Cs2KSnOF5 (I4mm), -0.8% uniaxial strain along [110] by DFT (r2SCAN) → energy relative to the unstrained structure 0.380 meV atom⁻¹, σ_uniaxial (tensile > 0) -0.548 GPa
AgF2H (R-3m), +1% biaxial strain in the (0001) plane by PET-OMat-S+D3(BJ) (machine-learned potential) → energy relative to the unstrained structure 0.273 meV atom⁻¹, mean biaxial stress (tension positive) 0.288 GPa
Pb2CdSnSe2S2 (Pm), +1.6% biaxial strain in the (100) plane, other dimensions held by DFT (r2SCAN) → energy relative to the unstrained structure 2.911 meV atom⁻¹, mean biaxial stress (tension positive) 1.162 GPa
Mn2Ni3 (R-3m), -2.4% biaxial strain in the (10-10) plane by DFT (PBEsol) (remark: doubtful: the reference from which the result counts may be unsound) → energy relative to the unstrained structure 12.90 meV atom⁻¹
Ni2AuSn4 (R-3m), +2.4% biaxial strain in the (11-20) plane by PET-MAD-S 1.6 (machine-learned potential) → energy relative to the unstrained structure 10.20 meV atom⁻¹, mean biaxial stress (tension positive) 3.300 GPa
nevskite (BiSe) (P-3m1), +3% shear strain between [11-20] and [0001] by DFT-LDA → energy relative to the unstrained structure 2.744 meV atom⁻¹, tangential stress 1.037 GPa
Mg2Y6N (Fm-3m), -0.8% biaxial strain in the (001) plane by MACE-MPA-0 (machine-learned potential) → energy relative to the unstrained structure 0.602 meV atom⁻¹, mean biaxial stress (tension positive) -0.466 GPa
Ni5Ag3In4 (P3m1), +1.5% uniaxial strain along [11-20] by DFT (PBEsol) (remark: doubtful) → energy relative to the unstrained structure 0.036 meV atom⁻¹
RbPbCl3 (R-3), +1.6% biaxial strain in the (11-20) plane by SevenNet-0+D3(BJ) (machine-learned potential) → energy relative to the unstrained structure 0.404 meV atom⁻¹, mean biaxial stress (tension positive) 0.141 GPa
NaAuC2 (P4/mmm), +2% biaxial strain in the (001) plane by DFT (PBEsol) → energy relative to the unstrained structure 1.969 meV atom⁻¹, mean biaxial stress (tension positive) 0.958 GPa
Ni2In3 (P-3m1), -1.2% uniaxial strain along [0001] by DFT (r2SCAN) (remark: doubtful) → energy relative to the unstrained structure 1.651 meV atom⁻¹
Ru6In5Sn (Cmmm), -1% biaxial strain in the (001) plane by MACE-MPA-0 (machine-learned potential) → energy relative to the unstrained structure 2.551 meV atom⁻¹, mean biaxial stress (tension positive) -2.430 GPa
In3GaTe3Se (Cm), +1.5% uniaxial strain along [010] by PET-OMAD-S (machine-learned potential) → energy relative to the unstrained structure 0.825 meV atom⁻¹, σ_uniaxial (tensile > 0) 0.664 GPa
Cd2Hg2STe3 (P3m1), +0.5% biaxial strain in the (0001) plane by SevenNet-0 (machine-learned potential) → energy relative to the unstrained structure 0.270 meV atom⁻¹, mean biaxial stress (tension positive) 0.254 GPa
Sr2YBiO2Te3 (Cm), +2.4% biaxial strain in the (001) plane, other dimensions held by DFT (PBEsol) → energy relative to the unstrained structure 7.603 meV atom⁻¹, mean biaxial stress (tension positive) 1.820 GPa
NaTaF6 (Fm-3m), +2% biaxial strain in the (111) plane by DFT (r2SCAN) → energy relative to the unstrained structure 0.645 meV atom⁻¹, mean biaxial stress (tension positive) 0.445 GPa
W2Pt2AlCu (P2_1/m), -3% biaxial strain in the (001) plane by PET-OMAD-S (machine-learned potential) → energy relative to the unstrained structure 29.49 meV atom⁻¹, mean biaxial stress (tension positive) -11.90 GPa
GeSb4S7 (P-3m1), +0.75% biaxial strain in the (0001) plane by r2SCAN+rVV10 → energy relative to the unstrained structure 0.905 meV atom⁻¹, mean biaxial stress (tension positive) 0.867 GPa
Cs2NaNbOF5 (I4mm), +1% uniaxial strain along [110] by SevenNet-0 (machine-learned potential) → energy relative to the unstrained structure 0.202 meV atom⁻¹, σ_uniaxial (tensile > 0) 0.354 GPa
Ag6GeSO8 (I41/amd), +1% biaxial strain in the (001) plane by DFT (PBEsol) → energy relative to the unstrained structure 0.578 meV atom⁻¹, mean biaxial stress (tension positive) 0.837 GPa
CdZn3SnO6 (R3m), +4.5% shear strain between [1-100] and [0001] by WC → energy relative to the unstrained structure 2.545 meV atom⁻¹, tangential stress 1.481 GPa
atokite (Pd3Sn), -3% biaxial strain in the (111) plane by DFT (r2SCAN) → energy relative to the unstrained structure 29.71 meV atom⁻¹, mean biaxial stress (tension positive) -10.68 GPa
ScNi4Zn (F-43m), +1.5% biaxial strain in the (001) plane, other dimensions held by MACE-MPA-0 (machine-learned potential) → energy relative to the unstrained structure 5.416 meV atom⁻¹, mean biaxial stress (tension positive) 4.314 GPa
Au3Ag2Zn (Cmmm), -1.5% uniaxial strain along [100], other dimensions held by PET-MAD-S 1.6 (machine-learned potential) → energy relative to the unstrained structure 1.589 meV atom⁻¹, σ_uniaxial (tensile > 0) -2.014 GPa
Cd5SSeTe3 (Cm), +4.5% biaxial strain in the (001) plane by DFT (r2SCAN) (remark: doubtful: two programs disagree under PBEsol) → energy relative to the unstrained structure 16.10 meV atom⁻¹
Zn4Hg3Se3Te4 (R3m), +2% biaxial strain in the (0001) plane, other dimensions held by SG4 → energy relative to the unstrained structure 6.794 meV atom⁻¹, mean biaxial stress (tension positive) 1.944 GPa
ordered Cs0.5Rb0.5H (P4/mmm), -1.2% biaxial strain in the (110) plane by AM05 → energy relative to the unstrained structure 0.662 meV atom⁻¹, mean biaxial stress (tension positive) -0.354 GPa
Ga5Al3TeSe7 (P3m1), -2.25% biaxial strain in the (0001) plane by PET-OMat-S+D3(BJ) (machine-learned potential) → energy relative to the unstrained structure 8.873 meV atom⁻¹, mean biaxial stress (tension positive) -2.610 GPa
Rb2Cu2TiS4 (P4_2/mcm), +0.5% biaxial strain in the (001) plane by PET-OMat-S (machine-learned potential) → energy relative to the unstrained structure 0.291 meV atom⁻¹, mean biaxial stress (tension positive) 0.392 GPa
LaRhPdSbAs (P4/nmm), -3% biaxial strain in the (001) plane by PET-OMat-S (machine-learned potential) → energy relative to the unstrained structure 16.63 meV atom⁻¹, mean biaxial stress (tension positive) -4.261 GPa
wurtzite InSb, +2.25% shear strain between [11-20] and [0001] by DFT (PBEsol) → energy relative to the unstrained structure 0.863 meV atom⁻¹, tangential stress 0.358 GPa
Hf3Rh2PdAl3 (P-62m), -3% biaxial strain in the (0001) plane by PET-OMat-S (machine-learned potential) → energy relative to the unstrained structure 10.54 meV atom⁻¹, mean biaxial stress (tension positive) -3.216 GPa